Simulation summary

According to RPBE//r2SCAN+rVV10, the removal of one surface atom as GeCl2(g) on Ge(100)-(2×1):H,OH (one OH and one H per dimer, every OH on the same side of the row) after substituting Cl for 1.6 OH per nm² (1.28 nm² surface cell) (remark: not checked against measurements; an upper bound) has a lowest-energy removal cost among the sites examined, any ligands taken off the surface of 2.45 eV.
At the r2SCAN+rVV10 level, the removal of one surface atom as SiI2(g) on partially I-substituted Si(110):H (one H per top Si atom, 7.2 H nm⁻² exchanged for I) (1.25 nm² surface cell) (remark: not checked against measurements; a rebuilt layer, which a real surface needn't reach; an upper bound) shows a lowest-energy removal cost among the sites examined, any ligands taken off the surface of 4.23 eV.
At the r2SCAN+rVV10 level, the removal of one surface atom as SiO(g) on Si0.5Ge0.5(100) with the buckled-dimer p(2×2) reconstruction, originally bare, with an adsorbed O density of 6.5 atoms nm⁻² (1.23 nm² surface cell) (remark: not checked against measurements; a rebuilt layer, which a real surface needn't reach; an upper bound; one random arrangement of the alloy) shows a lowest-energy removal cost among the sites examined, any ligands taken off the surface of 3.53 eV.